Computed values

Calculations on monoclinic Zr5Se2S4(10-1) surface (C2/m) with r2SCAN yield a vacuum work function of 3.50 eV.

Measurements on Fe2O3 (R-3c) find a density of 5.25 g/cm³ (288 to 293 K). With r2SCAN+U, we obtain for Fe2O3 (Ia-3) a density of 5.07 g/cm^3 and an energy above the convex hull of competing phases of 39 meV/atom.

Calculations on orthorhombic HfVW(010) surface (Imma) with r2SCAN yield a vacuum work function of 3.82 eV.

Calculations on cubic ordered ScGa0.5Al0.5 (Fm-3m) with PBEsol yield an average volume per atom of 18.4 Å^3/atom.

With r2SCAN+rVV10, we obtain for monoclinic Sc2NiSi (P21/m) a calculated energy gap of 0.00 eV.

Calculations on the (130) surface of V3GaN (Cmcm) with r2SCAN yield a specific surface energy of 1.77 J m⁻².

With HSE06, we obtain for orthorhombic BaTm2Se4 (Pnma) (remark: 4f levels left out) a calculated energy gap of 2.10 eV.

Calculations on monoclinic Sc3Se2S2 (C2/m) with r2SCAN yield a calculated energy gap of 0.00 eV.